Calculated properties

RPBE + harmonic transition-state theory on rescaled r2SCAN geometries and vibrations gives Ar migration by the interstitial mechanism in RuO2 (P42/mnm) (in the slowest direction, within the (001) plane) (remark: not checked against measurements; run without spin, though r2SCAN would give the crystal moments; the small cell strains the interstitial, raising its energy; most of the impurity would be trapped at vacancies, so a measured diffusivity would be lower; reaching this path from the most stable site may cost more) a base-10 logarithm of the diffusivity D (m²/s) at 100 °C of -28.9, a base-10 logarithm of the diffusivity D (m²/s) at 400 °C of -19.1, a base-10 logarithm of the diffusivity D (m²/s) at 800 °C of -14.6, an apparent activation energy of the diffusion coefficient at 400 °C of 1.61 eV and a base-10 logarithm of the Arrhenius prefactor for diffusion in m²/s at 400 °C of -7.1.
PBEsol + harmonic transition-state theory on rescaled r2SCAN geometries and vibrations predicts that one additional N atom incorporated in an amorphous W36Si14N50 matrix (mean over cells, no tunneling) (remark: not checked against measurements; an unconverged hop may be higher; one hop may have a higher saddle; leaves out a cell with no converged saddle; exchange with the host's own atoms wasn't searched, and may be easier; for H in metallic glasses such barriers are mostly above the measured ones; a learned potential made the glass; may be off by several orders of magnitude) has a decimal logarithm of diffusivity D in m²·s⁻¹ at T = 25 °C of -64.1, a decimal logarithm of diffusivity D in m²·s⁻¹ at T = 100 °C of -52.6 and a decimal logarithm of diffusivity D in m²·s⁻¹ at T = 400 °C of -32.1.